DFT results

| compound | space group | system | functional | remark | result |
|---|---|---|---|---|---|
| AsOFCl<sub>2</sub> | P2<sub>1</sub>/c | - | r2SCAN+D3(BJ) | - | shortest distance from O to its first shell of neighbours 1.618 Å; longest distance from O to its first shell of neighbours 1.618 Å |
| CoIrSb<sub>2</sub>O<sub>8</sub> | P-1 | +1.5% isotropic strain within the (010) plane | r²SCAN | doubtful: two programs disagree under PBEsol | shortest distance from O to its first shell of neighbours 1.862 Å |